Crystal	Symmetry	Case	Method	Calculated band gap [eV]
RbCu4S3	P4/mmm, no. 123	on the lattice of KCu4S3	LDA	0.0
BaMoBiO6	P312, no. 149	-	HSE06	0.0